Task: estimate the ωB97M-V//r2SCAN+rVV10 result for the reaction Mo(CO)3(cht·H)* + H2 → MoH(CO)3* + cht·H2 on methylated amorphous SiO2 (a model of SiOCH), with 2.8 Si-CH3 and 1.4 OH per nm², carrying the product of O-H* + Mo(cht)(CO)3 → O-Mo(CO)3(cht·H)* (A = 1.45 nm² per cell) (remark: not checked against measurements; a higher saddle may lie on the way; one patch of a glass that a learned potential made; the precursor's own reaction is doubtful; the slab may have a lower form).
Answer: surface reaction barrier starting from the adsorbed state 1.21 eV and TS energy relative to separated reactants 1.12 eV

Task: estimate the optB88-vdW//r2SCAN+rVV10 result for Mo(CO)6 adsorbed on a full inhibitor layer of benzaldehyde (bound by benzaldehyde → benzaldehyde*; 2.2 per nm²), less one molecule per cell, on bare TiN(100) surface (A = 1.78 nm² per cell) (remark: not checked against measurements; its electronic state is in doubt).
Answer: adsorption energy for molecular (undissociated) adsorption, negative if favorable -1.07 eV

Q: What does transition-state theory on HSE06-D3(BJ)//r2SCAN+rVV10 give for HfCl4 adsorbed on a full inhibitor layer of aniline (bound by aniline + OH* → C6H6N* + H2O; 4.6 per nm²) on hydroxylated ($\bar{1}$11) surface of monoclinic HfO$_{2}$ with terminal and bridging OH coverages of 2.3 and 2.3 nm⁻², respectively (A = 1.31 nm² per cell) (remark: not checked against measurements; with estimated vibrations)?
A: The log10 of the first-order rate constant for molecular desorption in s⁻¹ at 150 °C is 12.3.

Task: estimate the r2SCAN+rVV10 result for the reaction Mo(cht)(CO)3 → Mo(cht)(CO)2* + CO* (Mo(cht)(CO)3 = tricarbonyl(cycloheptatriene)molybdenum) at a full inhibitor layer of butanal (bound by butanal → C4H7O* + ½ H2; 4.0 per nm²), less one molecule per cell, on clean W(110) surface (A = 1.48 nm² per cell) (remark: not checked against measurements; a spectator ligand has slipped on or left its metal; the inhibitors move aside, over an unknown barrier).
Answer: ΔE$_{rxn}$ (separated reactants → adsorbed products) -3.33 eV